First-principles data

PBE run on GeSiTi (space group F222), -3% [001] uniaxial strain (remark: doubtful) finished: strain energy per atom = 15.13 meV per atom
TPSS run on ordered In₀.₅Ga₀.₂₅Al₀.₂₅P (space group R3m), +2.4% [11-20] uniaxial strain finished: reciprocal of the direction-averaged inverse hole effective mass = 0.199 m₀
PBEsol run on Mg2Zn5O7 (space group R3m), +1% biaxial strain in the (10-10) plane, other dimensions held finished: strain energy per atom = 2.035 meV per atom, average in-plane normal stress (+ tensile, − compressive) = 3.012 GPa
PBE run on GeSbScTe₄ (space group Cmme), biaxial ε∥ = +1.6%, (001) plane finished: first-shell Sc bond distance (max.) = 3.005 angstrom, strain perpendicular to the (001) plane = -1.158 %